Crystal; Case; Theory; Remark; ⁶⁷Zn quadrupolar coupling constant C_Q [MHz]
amorphous InGaZnO4 of low density (4.75 g/cm³); "Zn atom (bonded to 4 O and 1 H; to 5 O without the defect; 2.03 Å from the defect) at an O vacancy holding one H (charge +1; as H on metal; the missing O was bonded to 2 In, 1 Ga and 1 Zn; nearest metals Zn at 2.1 Å, Ga at 2.2 Å, In at 2.6 Å, In at 2.7 Å and Ga at 3.3 Å)"; LAK on r2SCAN geometries; "such values missed their lab check; a learned potential made the glass"; -15.4